Within HSE06 hybrid DFT, Rb4OBrI (space group I4mm) (on the lattice of K4OBrI) is found to have a calculated lowest direct bandgap of 1.930 eV.
Within GGA-PBEsol, RbBrCl2 (space group R-3m) is found to have a mean atomic volume of 29.7 Å3/atom.
Ge2N2O (space group Cmc2_1) ((001) plane strained biaxially by +1.6%, remaining dimensions unchanged) was studied in DD-RSH-CAM, where its calculated band gap Eg equals 5.55 eV.
Cr2Ir (space group Fd-3m) was studied in r2SCAN meta-GGA, where its enthalpy of formation equals 0.04 eV atom⁻¹.
L12 TiPt3 (at a pressure of 4 GPa) was studied in GGA-PBEsol, where its DOS near EF (about ±0.2 eV) equals 0.421 states/eV per atom and its average vF equals 2.631 10⁵ m/s.
V2AuCu (space group P4/mmm) was studied in MACE-MPA-0 (machine-learned potential), where its lowest optical phonon frequency at Γ (imaginary shown as negative) equals 81.32 cm^-1.
AuAg2In (space group I4/mmm) was studied in PET-OMAD-S (machine-learned potential), where its mean atomic volume equals 17.8 Å3/atom.
AuSeCl (space group P-1) was studied in HSE06+D3(BJ), where its calculated lowest direct bandgap equals 1.388 eV.